Computed values

orthoferrite YbFeO3 (Pnma)
functional: hybrid DFT (HSE06)
magnitude of the largest Fe magnetic moment within atomic spheres: 3.98 μ_B
magnitude of the largest Yb magnetic moment within atomic spheres: 0.99 μ_B

CrMgF$_5$ (P2$_1$/c, #14)
functional: hybrid DFT (HSE06)
magnitude of the largest Cr magnetic moment within atomic spheres: 2.38 μ_B

NiMgP$_2$O$_7$ (C2, #5)
functional: hybrid DFT (HSE06)
magnitude of the largest Ni magnetic moment within atomic spheres: 1.75 μ_B

SrNiO3 (Pm-3m)
functional: hybrid DFT (HSE06)
magnitude of the largest Ni magnetic moment within atomic spheres: 1.04 μ_B
magnitude of the largest O magnetic moment within atomic spheres: 0.35 μ_B

Cs$_2$V$_2$O$_9$P$_2$ (P$\bar{1}$, #2)
functional: hybrid DFT (HSE06)
magnitude of the largest V magnetic moment within atomic spheres: 1.41 μ_B

NiSc$_2$Si$_2$ (C2/m, #12)
functional: hybrid DFT (HSE06)
magnitude of the largest Sc magnetic moment within atomic spheres: 0.20 μ_B

Sn$_3$Mn$_2$O$_8$ (C2/m, #12)
functional: hybrid DFT (HSE06)
magnitude of the largest Mn magnetic moment within atomic spheres: 4.16 μ_B

Fe$_4$Sr$_2$Ba$_2$O$_{11}$ (Cmmm, #65)
functional: hybrid DFT (HSE06)
magnitude of the largest Fe magnetic moment within atomic spheres: 3.78 μ_B
magnitude of the largest O magnetic moment within atomic spheres: 0.15 μ_B

ZrCoCa$_2$O$_6$ (P2$_1$/c, #14)
functional: hybrid DFT (HSE06)
magnitude of the largest Co magnetic moment within atomic spheres: 1.00 μ_B

TaTi$_2$Ba$_3$O$_9$ (P$\bar{3}$m1, #164)
functional: hybrid DFT (HSE06)
magnitude of the largest Ti magnetic moment within atomic spheres: 0.49 μ_B

C$_6$H$_8$FeKN$_3$O$_{10}$ (P2/c, #13)
functional: hybrid DFT (HSE06)
magnitude of the largest Fe magnetic moment within atomic spheres: 3.58 μ_B

MoSc$_3$Na$_4$O$_8$ (R$\bar{3}$m, #166)
functional: hybrid DFT (HSE06)
magnitude of the largest Mo magnetic moment within atomic spheres: 1.72 μ_B